PBEsol run on SnZrPtSTe4Se (space group Cm) finished: average bond length from Pt to its 6 closest atoms = 2.651 Å, average bond length from Zr to its 6 closest atoms = 2.804 Å